compound & symmetry & theory & result & measured \\
\hline
Cu$_2$Ni$_5$W & I4/mmm & r²SCAN & shear modulus 89.4 GPa; Young's modulus 236 GPa; Poisson ratio 0.32; density 11.1 g/cm³; hydrostatic bulk modulus 221 GPa; universal anisotropy index 0.90 & - \\
Pu$_3$PdRb$_2$O$_{12}$ & C2/m & r²SCAN & magnetic moment 0.22 μB/atom & - \\
Ga$_2$Zn$_2$Hf$_3$ & Immm & r²SCAN & permittivity at 633 nm (ε1) 2.7; permittivity at 633 nm (ε2) 15 & - \\
SnRbClF$_2$ & Cm & r2SCAN+rVV10 shifted to the HSE06 gap & refractive index at long wavelengths 1.72; electronic permittivity 2.95; refractive index at 589 nm 1.76; birefringence at long wavelengths 0.151; birefringence at 589 nm 0.182; Abbe number 23 & - \\
Al$_2$Cu$_9$Ca$_3$ & Immm & r²SCAN & unscreened plasma energy of free electrons 4.92 eV; least unscreened plasma energy over polarisations 2.85 eV; lowest plasmon 11.80 eV; plasmonic quality −ε1/ε2 at 633 nm 1.1; sunlight absorbed by an opaque piece 29 %; daylight through a 10 nm film 40 % & - \\
CuC$_2$O$_2$N$_2$H$_{10}$Cl$_2$ & P$\bar{1}$ & r2SCAN+rVV10 & electron density of states mass 11 m_e; effective density of conduction states at 300 K 9.6e+20 per cm³; distance to the next conduction band of its spin 3.78 eV; hole mass 4.3 m_e; hole density of states mass 6.9 m_e; effective density of valence states at 300 K 4.6e+20 per cm³ & - \\
In$_2$AuCa & Cmcm & r²SCAN & states at the Fermi level 0.27 per eV per atom & - \\
BiOF & Pnma & r²SCAN & elastic constant (C11) 82.9 GPa; elastic constant (C12) 22.4 GPa; elastic constant (C13) 20.8 GPa; elastic constant (C22) 143 GPa; elastic constant (C23) 36.1 GPa; elastic constant (C33) 109 GPa & - \\
NiNdGe$_3$ & Cmmm & r²SCAN & formation energy -0.63 eV/atom & - \\
alpha-PbO2-type SnO2 & Pbcn & r²SCAN & electron effective mass 0.21 m_e & SnO2 (P42/mnm): electron mass = 0.3 m_e (density-of-states) \\
Sc$_4$La$_2$Si$_3$O$_2$ & I4/mmm & r²SCAN & mean Bader charge (La) 1.37 e; mean Bader charge (Sc) 1.61 e; mean Bader charge (Si) -2.09 e; mean Bader charge (O) -1.46 e & - \\
ZnLiKSe$_2$ & I$\bar{4}$m2 & r²SCAN & r2SCAN gap without the coupling 2.43 eV & - \\